Compound  Space group  Theory  Random-phase approximation (RPA) formation energy E$_{f}$ normalized per O atom [eV]
tetragonal PbZrO$_{4}$  I4$_{1}$/a, #88  derived from the RPA on formation and cohesion (on r²SCAN's orbitals)  -3.42
rhombohedral RhBO$_{3}$  R$\bar{3}$c, #167  derived from the RPA on formation and cohesion (on r²SCAN's orbitals)  -2.89